compound & case & functional & remark & result \\
\hline
aqueous oxidation of the Si-Si bond of Si(OH)-Si under the dimer of a nine-atom cage cut from Si(100) and capped with H (a cluster model of silicon) by peracetic acid & reactants plus 3 explicit H2O, etchant conc. 1 M, multistep oxidative route & ωB97M-V/SMD//B3LYP-D4 & this method missed its lab check; the change with temperature is unreliable & Gibbs energy barrier at 80 °C (largest rise from the reactants or any minimum reached first) 90.4 kJ/mol; log10 of the Eyring rate per bond in s⁻¹ (80 °C, 1 mol/L of etchant) -0.5 \\
H2 adsorbed on Ru(0001) precovered with 2.5 chd per nm² & 1.59 nm² cell, chd: 1,3-cyclohexadiene & rev-vdW-DF2 & this method missed its lab check on clean surfaces; an adsorbed state may be short-lived; it may split as it lands; the clean surface's cell may differ in width & change in adsorption energy from the clean surface (positive if weaker) 0.25 eV \\
gas-phase silylation Ru(acac)2(CO)2 + Si2H6 → Ru(SiH3)(acac)(CO)2 + SiH3OC(CH3)(CHC(CH3)(O)) & acac: acetylacetonate & ωB97M-V//ωB97X-D3(BJ) & - & Eckart tunneling factor at the highest transition state (100 °C) 1; Eckart tunneling factor at the highest transition state (200 °C) 1; Eckart tunneling factor at the highest transition state (300 °C) 1; Eckart tunneling factor at the highest transition state (400 °C) 1 \\
the gas-phase dissociative ionization e⁻ + GeF4(thf) → GeF4 + THF⁺ + 2 e⁻ & thf: tetrahydrofuran & B2GP-PLYP-D3(BJ)//ωB97X-D3(BJ) & not checked against measurements & thermochemical threshold energy at 0 K 9.94 eV \\
fluorine incorporated in place of oxygen in an amorphous oxide of In, Ga and Zn in the atomic ratio 2:1:2 & O site, d(O–Zn) = 2.03, 2.08 Å and d(O–In) = 2.11, 2.25 Å in the pristine structure & HISS & a learned potential made the glass; not checked against measurements; one site in one model; includes a lasting rearrangement of the glass & transition level below conduction band (+1/-1) -0.47 eV \\
SiF₄/Si(100) adsorption system, bare p(2×2) substrate with buckled dimers & coverage 0.85 per nm², reacted: split into SiF3 (on Si) and F (on Si), 1 Si-F bond opened & HSE06-D3//r²SCAN+rVV10 & the same calculation in r2SCAN+rVV10 missed its lab check; other products may be lower & reactive adsorption energy from the gas (negative if exothermic) -1.85 eV \\
amorphous ternary oxide containing gallium and zinc in a mole ratio of 2 to 1 & O atom (bonded to 2 Ga and 1 Zn; 3.92 Å from the defect) at an O vacancy (charge 0; the missing O was bonded to 3 Ga; nearest metals Ga at 1.4 Å, Ga at 1.6 Å, Ga at 2.3 Å, Ga at 3.4 Å and Zn at 3.4 Å) & r²SCAN & not checked against measurements; a learned potential made the glass; with the core hole its sign may differ & initial-state O 1s binding-energy shift (relative to its element's mean in the defect-free film) 0.15 eV; initial-state O 1s binding-energy shift (relative to the same atom without the defect) 0.03 eV \\
alpha′-Ag₃In & DFT-r2SCAN optimised crystal structure & PBEsol + Boltzmann transport with a constant mean free path & the same calculation in r2SCAN missed its lab check & ordinary weak-field Hall coefficient at 295 K (negative if electron-like) 0.018 ×10⁻¹⁰ m³/C \\